According to r2SCAN+rVV10, the reaction [C2H2N3]* + Mo(CO)6 → [C2H2N3]Mo(CO)5* + CO at a full inhibitor layer of 1,2,4-triazole (bound by triazole + OH* → C2H2N3* + H2O; 2.7 per nm²) on amorphous Al2O3 film surface with an areal OH density of 7.2/nm² (1.11 nm² periodic slab model) (remark: not checked against measurements; an unconfirmed saddle; one patch of a glass that a learned potential made; the slab has a lower form) has a transition-state energy (relative to the separated reactants) of 0.90 eV and an activation barrier (from the adsorbed state) of 1.69 eV. According to detailed balance with unit sticking on r2SCAN+rVV10//rev-vdW-DF2, SiH3CH3 on the silicon-terminated PtSi(011) surface, Miller index referred to axes b < a < c (remark: the same calculation in rev-vdW-DF2 missed its lab check on binding energies) has a log10 of the desorption rate constant in s⁻¹ (200 °C) of 11.7, a log10 of the desorption rate constant in s⁻¹ (300 °C) of 12.2 and a log10 of the desorption rate constant in s⁻¹ (400 °C) of 12.4. According to r2SCAN + Boltzmann transport with electron-phonon scattering, Hf2Cd (space group I4/mmm) (remark: this method missed its lab check) has a phonon-limited resistivity at 295 K (along a) of 33.4 μΩ cm, a phonon-limited resistivity at 295 K (along c) of 42.3 μΩ cm, a phonon-limited resistivity at 295 K (from the conductivity's mean over directions) of 35.9 μΩ cm and an electron mean free path at 295 K, as ρλ over the phonon-limited resistivity of 4.83 nm. According to r2SCAN ΔSCF on r2SCAN+rVV10 geometries, a surface O atom (bonded to 4 Mg, and to Hf of the adsorbate; 0.5 Å above the adsorbate-free surface's top heavy atom) beside intact adsorbed HfCl4 on clean (100) surface of MgO (at a coverage of 0.71/nm²) (remark: its lab check passed, but had no case like this; a bond of the surface opens) has a core-level O 1s binding energy (from the vacuum level of the adsorbate-free surface, calibrated to one measured line) of 535.73 eV, a core-level O 1s binding-energy shift (relative to the substrate's own line) of 1.86 eV, an initial-state part of the O 1s shift (relative to the substrate's own line) of 2.39 eV and a final-state (screening) part of the O 1s shift (relative to the substrate's own line) of -0.53 eV. At the r2SCAN-D4//ωB97X-D3(BJ) level, gas-phase dissociative attachment (e + ZrCl3(O2CH) → O2CH + ZrCl3⁻) (remark: not checked against measurements; a ground state's spin is unsure) shows a thermochemical threshold energy at 0 K of 3.72 eV. At the r2SCAN meta-GGA level, molecular O2 at an interstitial site in a-In-Zn-O (In:Zn atomic ratio 1:1) (charge -2, as a peroxide ion, with O bonded to Zn at 2.01 Å, In at 2.13 Å, Zn at 2.22 Å, and O bonded to In at 2.14 Å, In at 2.36 Å) (remark: a learned potential made the glass) shows a O-O bond length of 1.463 Å, a highest harmonic wavenumber of the defect's atoms, with the host held of 883 cm-1 and a mean Bader charge of that O of -0.70 e. At the r2SCAN+rVV10 level, fcc aluminium shows a change in relaxed volume from rev-vdW-DF2's of -4.0 %. At the transition-state theory on rev-vdW-DF2//r2SCAN+rVV10 level, the reaction OH* + toluidine → C7H8N* + H2O (toluidine = p-toluidine) on methylated a-SiO2 slab modeling SiOCH, bearing 2.8 Si-CH3 groups and 1.4 OH groups per nm² (10 Pa gas pressure, 1.45 nm² cell) (remark: this method missed its lab check on sticking probabilities; one patch of a glass that a learned potential made; the slab may have a lower form) shows a log10 of the net rate per site in s⁻¹, ignoring competing reactions (150 °C) of -12.9, a log10 of the net rate per site in s⁻¹, ignoring competing reactions (250 °C) of -10.9, a log10 of the net rate per site in s⁻¹, ignoring competing reactions (350 °C) of -9.5 and a log10 of the net rate per site in s⁻¹, ignoring competing reactions (450 °C) of -8.4. At the PBEsol ΔSCF on r2SCAN+rVV10 geometries level, a C atom (in C3H7Cl2Si; bonded to 2 H and 2 C) of reacted Si(nPr)Cl3 (split into C3H7Cl2Si (on O) and Cl (on Hf)) on am-HfO2 with a surface OH concentration of 6.7 per nm² (at a coverage of 0.84/nm²) (remark: its lab check passed, but had no case like this; one small patch, and a learned potential made the glass; other products may be lower) shows a core-level C 1s binding energy (from the vacuum level of the adsorbate-free surface, calibrated to one measured line) of 289.57 eV. At the PBE0-D3(BJ)//ωB97X-D3(BJ) level, the gas-phase dissociative electron attachment e⁻ + AuMe(PF3) → AuMe⁻ + PF3 (remark: not checked against measurements) shows a thermochemical threshold energy at 0 K of 0.90 eV. According to rev-vdW-DF2, CoCp adsorbed on Co/Si-terminated CoSi(100) precovered with 13.7 Si per nm² (periodic surface cell of 1.17 square nanometres) (remark: this method missed its lab check on clean surfaces) has a formation energy (against Co(s), CH4(g) and H2(g)) of 4.38 eV and a change in adsorption energy from the clean surface (positive if weaker) of 0.11 eV. At the r2SCAN+rVV10 level, tricarbonyl(1,3-cyclohexadiene)ruthenium adsorbed on amorphous Si3N4 with 4.3 NH2 and 4.3 NH per nm² (undissociated, 0.86 molecules/nm²) (remark: one small patch, and a learned potential made the glass; the surface is metastable, as it has a lower form) shows a net Bader charge on the adsorbate of -0.03 e and a vacuum level shift on adsorption of 0.60 eV. According to HSE06 on r2SCAN geometries (VASP), In-site B at the (111) ISF in cubic indium monoantimonide (InSb) (space group F-43m) (q = 0) (remark: not checked against measurements; the reference site may not be converged) has a segregation energy (on the site nearest the fault plane, negative if bound) of 0.035 eV and a segregation energy (on the lowest site near the fault, negative if bound) of 0.001 eV. According to r2SCAN with HSE06 band edges + a polaron self-interaction correction, Na at an interstitial site (Na_i) in polar orthorhombic zirconium(IV) oxide (remark: the carriers may be the host's own; a lower state may be missing; such peaks were too low in GaN) has an emission peak if radiative (hole capture at charge 0) of 3.87 eV. At the HSE06 hybrid DFT level, Mo at an interstitial site (Mo_i) in monoclinic InAl7N8 (space group Cm) (ordered phase of the alloy) (remark: a lower state may be missing; less sure for a partly filled d or f shell; the host's gap may be too narrow; this method missed its lab check) shows a transition level above valence band (+1/0) of 3.98 eV and a transition level below conduction band (+1/0) of 0.57 eV. According to r2SCAN meta-GGA, Rh (space group Fm-3m) (in biaxial tension in (111), equal strains in the plane, free along its normal) (remark: run without spin, though a magnetic state lies lower at the highest stress; past the first instability in r2SCAN) has a distance between the Rh-Rh neighbours that the load stretches most (at 10% biaxial strain) of 2.956 Å, a distance between the Rh-Rh neighbours that the load stretches most (at 12% biaxial strain) of 3.010 Å, a distance between the Rh-Rh neighbours that the load stretches most (at 14% biaxial strain) of 3.063 Å and a distance between the Rh-Rh neighbours that the load stretches most (at 16% biaxial strain) of 3.117 Å. At the PBE0-D3(BJ)//ωB97X-D3(BJ) level, an intermediate of the gas-phase reaction Zr(N(CH3)2)4 + cyclo[OSiH2OSiH2] → Zr(OSiH2OSiH2N(CH3)2)(N(CH3)2)3 (singlet, with both the old and the new bonds; second reactant: a molecular model of a siloxane ring of two Si; surface modeled: silica) (remark: not checked against measurements) shows an enthalpy at 298 K relative to the separated reactants of -129.3 kJ/mol. According to rev-vdW-DF2, IrF6* on Al/Ir-terminated IrAl(110) (remark: this method missed its lab check; the surface itself rearranges; some starts fell apart, so it may be short-lived) has an adsorption energy (negative if bound) of -4.20 eV and a formation energy (against Ir(s), HF(g) and H2(g)) of 1.79 eV. At the transition-state theory on r2SCAN+rVV10 level, the reaction RuO4 → RuO3* + O* at a full inhibitor layer of butylphosphonic acid (bound by BuPO3H2 → PC4H10O3* + ½ H2; 5.4 per nm²), less one molecule per cell, on bare copper(111) (10 Pa gas pressure, 1.48 nm² cell) (remark: not checked against measurements; from a constrained structure, not a true saddle; the adsorbed precursor is ionized, so this holds only at about one per cell; the inhibitors move aside, over an unknown barrier; the product can fall back, so it assumes a further step that takes 1 s; the reference layer relaxed to a lower form; the top may be a constrained point on the way into the layer; with estimated vibrations) shows a log10 of the net rate per site in s⁻¹, ignoring competing reactions (150 °C) of 3.9, a log10 of the net rate per site in s⁻¹, ignoring competing reactions (250 °C) of 3.4 and a log10 of the net rate per site in s⁻¹, ignoring competing reactions (350 °C) of 2.0. At the LAK on r2SCAN geometries level, an O atom (neighbours Ga at 1.89 Å (which has 3 O), In at 2.17 Å (5 O), In at 2.24 Å (6 O), In at 2.26 Å (6 O); 2.8 Å from the defect) at an O vacancy (charge +1; the missing O was bonded to 2 In and 2 Ga; nearest metals Ga at 1.8 Å, Ga at 2.2 Å, In at 2.5 Å, In at 2.6 Å and In at 3.6 Å) in amorphous In-Ga oxide (In:Ga = 3:1) (remark: not checked against measurements; a learned potential made the glass; it may ionize in a larger cell; this form is never the stable one in HSE06) shows an isotropic ¹⁷O hyperfine coupling of -57.7 MHz, a principal ¹⁷O hyperfine value (smallest in size) of -49.9 MHz, a principal ¹⁷O hyperfine value (middle in size) of -50.0 MHz and a principal ¹⁷O hyperfine value (largest in size) of -73.3 MHz. At the harmonic transition-state theory on rev-vdW-DF2 level, the reaction Co(iPr-amd)* → Co* + iPr-amd* on Co(0001) (iPr-amd: N,N'-diisopropylacetamidinate) (remark: this method missed its lab check on barriers) shows a log10 of the forward rate constant in s⁻¹ (200 °C) of 6.9, a log10 of the forward rate constant in s⁻¹ (300 °C) of 7.9, a log10 of the forward rate constant in s⁻¹ (400 °C) of 8.6 and a log10 of the backward rate constant in s⁻¹ (300 °C, per site at unit coverages) of 8.6. According to LDA on r2SCAN+rVV10 geometries, Nb substituting for Ti at the 180° domain wall on (100) in tetragonal PbTiO3 (biaxially clamped to SrTiO3 along a and b, defect charge state +1, located at (0.5, 0.5, 0.5) of the paraelectric parent cell, periodic wall area 65 Å² per defect, wall moved without bending) (remark: not checked against measurements; uncorrected for its images' field, which can attract the wall; may not be converged with the cell's length) has a barrier for the wall to step through the defect (easier direction) of 0.338 eV, a barrier for the wall to step through the defect (harder direction) of 0.340 eV, a highest overall climb for the wall to pass the defect (easier direction) of 0.387 eV and a highest overall climb for the wall to pass the defect (harder direction) of 0.389 eV. At the r2SCAN meta-GGA level, an interstitial C atom at the TiN(111)/C54-TiSi2(001) coincidence interface with Ti termination on the TiN side (solute coverage of one atom per 1.38 nm², surface unit cells matched 7:19, relative rotation 4.2°, -3.1% and -3.6% strain on TiN, a < b < c setting) (remark: this method missed its lab check; an idealized interface, with no sites tried inside the TiN; may not be fully relaxed; the host has moments that may be an artifact; the interface was relaxed in a higher electronic state; the conductor would break within itself first) shows a Rice-Wang change in the work of separation per solute atom (negative if embrittling) (solute on the TiSi2 fracture surface) of 0.02 eV and a change in the work of separation per area (solute on the TiSi2 fracture surface) of 0.00 J/m². According to LAK on r2SCAN geometries, a metal with a share of the trapped electrons at an O vacancy (charge 0) in amorphous Ga-Zn oxide (Ga:Zn = 2:1) (remark: such values missed their lab check; a learned potential made the glass; some sites include a lasting rearrangement of the glass) has a size of the quadrupole coupling C_Q of ⁷¹Ga (mean over 11 sites where that is Ga) of 20.8 MHz, a size of the quadrupole coupling C_Q of ⁷¹Ga (lowest of 11 sites where that is Ga) of 11.5 MHz, a size of the quadrupole coupling C_Q of ⁷¹Ga (highest of 11 sites where that is Ga) of 30.9 MHz, a scatter (1σ) of the size of the quadrupole coupling C_Q of ⁷¹Ga (over 11 sites where that is Ga) of 5.6 MHz, a size of the quadrupole coupling C_Q of ⁷¹Ga (mean over the 8 sites where it's bonded to 3 O) of 22.7 MHz and a size of the quadrupole coupling C_Q of ⁷¹Ga (mean over the 3 sites where it's bonded to 4 O) of 15.6 MHz.